## ZnInGaO₄ in Cmcm, missing Zn atom (V_{Zn})
r²SCAN with HSE06 band edges results
zero phonon line (electron capture at charge -1): 1.01 eV
relaxation energy (electron capture at charge -1): 0.93 eV
mean phonon energy (electron capture at charge -1): 50 meV
lower bound on the Huang Rhys factor (electron capture at charge -1): 18.7
classical barrier to nonradiative capture (electron capture at charge -1): 0.00 eV

## chalcopyrite MgSiP₂, missing P atom (V_{P})
DFT-HSE06 results
remark: further charges may be stable
transition level above valence band (+3/+1): 0.37 eV
transition level below conduction band (+3/+1): 1.63 eV
transition level above valence band (+1/0): 1.13 eV
transition level below conduction band (+1/0): 0.87 eV
transition level above valence band (0/-1): 1.51 eV
transition level below conduction band (0/-1): 0.49 eV

## β-Ga2O3 in C2/m, interstitial O next to interstitial O
PBE0 results
metastable transition level above valence band (+2/+1): 1.73 eV
metastable transition level above valence band (+1/0): 1.72 eV

## AsSF in P2₁/m, antisite As on the S sublattice (As_{S})
r²SCAN+rVV10 with HSE06 band edges results
unpaired electrons (charge +1): 0.00
unpaired electrons (charge 0): 1
unpaired electrons (charge -1): 0.00